{"formula": "low-density amorphous InGaZnO₄ (5.53 g/cm³)", "case": "O atom (bonded to 2 Ga and 1 Zn at 1.85 to 2.02 Å), quenched structure 2, no defects", "xc": "HSE06 on r2SCAN geometries", "remark": "such values missed their lab check; a learned potential made the glass; the sign means little, as η is near 1", "nuclear quadrupole coupling constant C_Q of ¹⁷O [MHz]": 5.68}